Simulation summary

When interstitial Ti in monoclinic HfO2 (P21/c) (net spin 0 μB at charge 0 and 1 μB at charge -1) is calculated with HSE06 + one-dimensional multiphonon theory (remark: the spin is unsure; a lower electronic state was found; the carrier changes its orbital on the way; from an extrapolated curve; such values missed their lab check badly, and real capture can be far faster), the direct NMP electron capture cross section, 300 K, charge state 0 is 2.5e-15 cm², the direct NMP electron capture cross section, 150 K, charge state 0 is 1.5e-15 cm², the direct NMP electron capture cross section, 450 K, charge state 0 is 2.9e-15 cm², the electron trapping coefficient at room temperature via direct multiphonon emission, trap charge state 0 prior to capture is 2.3e-08 cm³/s and the Eσ for electron capture near 300 K, initial charge state q = 0 is 0.01 eV.